1. baddeleyite-type HfO2, Sn_Hf–In_Hf pair, charge 0, spin 1/2, about C1 symmetry, nucleus: In with 7 O at 2.10 to 2.38 Å, part of the defect, 2.22 Å from the atom with the most spin: HSE06 (remark: a lower, rearranged state exists) quadrupolar coupling constant CQ of ¹¹⁵In 120 MHz, η 0.15, Voronoi spin population of the atom -0.004 electrons, s contribution to the site's PAW-sphere spin magnetisation -0.003 electrons, atomic p spin population ρp (PAW sphere) -0.005 electrons
2. bixbyite In2O3 in Ia-3, point defect Ir_In, charge +1, spin 1/2, on the In site with 6 O at a mean 2.18 Å, about Ci symmetry, nucleus: In with 6 O at 2.13 to 2.26 Å, 3.35 Å from the atom with the most spin, mean of 2 alike: PBEsol on HSE06 geometries quadrupolar coupling constant CQ of ¹¹⁵In 150 MHz, Voronoi spin population of the atom -0.001 electrons
3. β-Ga2O3 in C2/m, Mg_Ga–In_Ga pair, charge +1, spin 1, on the Ga site with 6 O at a mean 2.00 Å and the Ga site with 6 O at a mean 2.00 Å, about C1 symmetry, nucleus: In with 6 O at 2.07 to 2.20 Å, part of the defect, 3.66 Å from the atom with the most spin: HSE06 quadrupolar coupling constant CQ of ¹¹⁵In 117 MHz, η 0.26, Voronoi spin population of the atom 0.000 electrons, d-orbital spin population in the atom's PAW sphere 0.001 electrons
4. rutile SnO2 in P42/mnm, Sb_Sn–In_Sn pair, charge +1, spin 1/2, about Cs symmetry, nucleus: In with 6 O at 2.10 to 2.28 Å, part of the defect, 2.28 Å from the atom with the most spin: HSE06 quadrupolar coupling constant CQ of ¹¹⁵In 215 MHz, η 0.14, Voronoi spin population of the atom -0.004 electrons, s contribution to the site's PAW-sphere spin magnetisation -0.002 electrons, atomic p spin population ρp (PAW sphere) -0.004 electrons, d-orbital spin population in the atom's PAW sphere -0.001 electrons
5. monoclinic InGaZnO4 in P2/m, point defect Re_Ga, Ga and Zn ordered in rows, charge +1, spin 3/2, about C1 symmetry, nucleus: In with 6 O at 2.14 to 2.24 Å, 3.64 Å from the atom with the most spin: HSE06 quadrupolar coupling constant CQ of ¹¹⁵In 155 MHz, η 0.81, Voronoi spin population of the atom 0.005 electrons, s contribution to the site's PAW-sphere spin magnetisation 0.004 electrons, atomic p spin population ρp (PAW sphere) 0.003 electrons, d-orbital spin population in the atom's PAW sphere 0.001 electrons